first intermediate in the aqueous cleavage of the Si-O bond of Si(OH)2-O in the ring Si(OH)2O(SiH2O)2 (a cluster model of strained SiO2) by water, 3 further explicit waters, in pure water, associative path; at this point: adduct by ωB97M-V/SMD//B3LYP-D4 → Wiberg bond order (WBO) of the silicon–oxygen bond to the leaving group 0.68, charge of the central Si in Knizia's intrinsic atomic orbital scheme 1.88 e, leaving O atom charge (IAO) -1.02 e
second intermediate in the aqueous cleavage of the Si-O bond of SiF3-OH by H3PO4, 3 further explicit waters, etchant at 1 mol/L, associative path; at this point: adduct by ωB97M-V/SMD//B3LYP-D4 → Wiberg bond order (WBO) of the silicon–oxygen bond to the leaving group 0.58, charge of the central Si in Knizia's intrinsic atomic orbital scheme 1.97 e, leaving O atom charge (IAO) -0.87 e
the second transition state in the aqueous cleavage of the Si-O bond of Si(OCH3)2(CH2OC(O)(CH2CH2CH3))-OCH3 by acid hydrolysis with H3O⁺, 3 further explicit waters, etchant at 1 mol/L, associative path; at this point: Si-O breaks and H transfer by ωB97M-V/SMD//B3LYP-D4 → Wiberg bond order (WBO) of the silicon–oxygen bond to the leaving group 0.15, charge of the central Si in Knizia's intrinsic atomic orbital scheme 1.77 e, leaving O atom charge (IAO) -0.57 e
TS3 (SiF₃-OSiH₃ + HF, Si–O cleavage path, SiO₂ cluster model, aq.), 3 further explicit waters, etchant at 1 mol/L, associative path; at this point: H transfer by ωB97M-V/SMD//B3LYP-D4 → Wiberg bond order (WBO) of the silicon–oxygen bond to the leaving group 0.47, charge of the central Si in Knizia's intrinsic atomic orbital scheme 2.00 e, leaving O atom charge (IAO) -0.91 e
TS3 (SiF₃-OSi(OH)F₂ + HF, Si–O cleavage path, SiO₂ cluster model, aq.), 3 further explicit waters, etchant at 1 mol/L, associative path; at this point: H transfer by ωB97M-V/SMD//B3LYP-D4 → Wiberg bond order (WBO) of the silicon–oxygen bond to the leaving group 0.41, charge of the central Si in Knizia's intrinsic atomic orbital scheme 2.00 e, leaving O atom charge (IAO) -0.92 e
second intermediate in the aqueous cleavage of the Si-O bond of Si(OH)2F-OH by HF with H3O⁺, 3 further explicit waters, etchant at 1 mol/L, its parts already together, associative path; at this point: adduct by ωB97M-V/SMD//B3LYP-D4 → Wiberg bond order (WBO) of the silicon–oxygen bond to the leaving group 0.41, charge of the central Si in Knizia's intrinsic atomic orbital scheme 1.99 e, leaving O atom charge (IAO) -0.71 e
fifth intermediate in the aqueous cleavage of the Si-O bond of SiF3-OSi(NH2)3 (a cluster model of silicon oxynitride) by HF2⁻, 3 further explicit waters, etchant at 1 mol/L, associative path; at this point: adduct by ωB97M-V/SMD//B3LYP-D4 → Wiberg bond order (WBO) of the silicon–oxygen bond to the leaving group 0.51, charge of the central Si in Knizia's intrinsic atomic orbital scheme 1.98 e, leaving O atom charge (IAO) -1.01 e
first transition state in the aqueous cleavage of the Si-O bond of Si(CH3)(OH)2-OSiH3 (a cluster model of a low-k organosilicate) by HCl, 3 further explicit waters, etchant at 1 mol/L, its parts already together, associative path; at this point: Si-Cl forms and 2 H transfers by ωB97M-V/SMD//B3LYP-D4 → Wiberg bond order (WBO) of the silicon–oxygen bond to the leaving group 0.44, charge of the central Si in Knizia's intrinsic atomic orbital scheme 1.69 e, leaving O atom charge (IAO) -0.90 e, Wiberg index for the partially formed Si-Cl bond 0.46
the first intermediate in the aqueous cleavage of the Si-O bond of Si(OH)3-OAl(OH)2(H2O) (a cluster model of a silicate of Al) by H3PO4, 3 further explicit waters, etchant at 1 mol/L, associative path; at this point: adduct by ωB97M-V/SMD//B3LYP-D4 → Wiberg bond order (WBO) of the silicon–oxygen bond to the leaving group 0.76, charge of the central Si in Knizia's intrinsic atomic orbital scheme 1.88 e, leaving O atom charge (IAO) -1.06 e
fourth transition state in the aqueous cleavage of the Si-O bond of SiF3-OH by OH⁻, 3 further explicit waters, etchant at 1 mol/L, associative path; at this point: Si-O breaks by ωB97M-V/SMD//B3LYP-D4 → Wiberg bond order (WBO) of the silicon–oxygen bond to the leaving group 0.15, charge of the central Si in Knizia's intrinsic atomic orbital scheme 1.97 e, leaving O atom charge (IAO) -0.77 e
the first transition state in the aqueous cleavage of the Si-O bond of Si(OH)F2-OSiH3 (a cluster model of SiO2) by F⁻, 6 further explicit waters, etchant at 1 mol/L, associative path; at this point: Si-F forms by ωB97M-V/SMD//B3LYP-D4 → Wiberg bond order (WBO) of the silicon–oxygen bond to the leaving group 0.75, charge of the central Si in Knizia's intrinsic atomic orbital scheme 2.02 e, leaving O atom charge (IAO) -1.01 e, Wiberg index for the partially formed Si-F bond 0.16
the third transition state in the aqueous cleavage of the Si-O bond of Si(OH)3-OAl(OH)2(H2O) (a cluster model of a silicate of Al) by HF with H3O⁺, 3 further explicit waters, etchant at 1 mol/L, its parts already together, associative path; at this point: Si-O breaks by ωB97M-V/SMD//B3LYP-D4 → Wiberg bond order (WBO) of the silicon–oxygen bond to the leaving group 0.20, charge of the central Si in Knizia's intrinsic atomic orbital scheme 1.96 e, leaving O atom charge (IAO) -0.91 e